With SCAN, we obtain for Te (Cmmm) (remark: doubtful: it includes the strain energy of another functional's geometry) an energy per atom referenced to the P3121 structure of 27.81 meV/atom.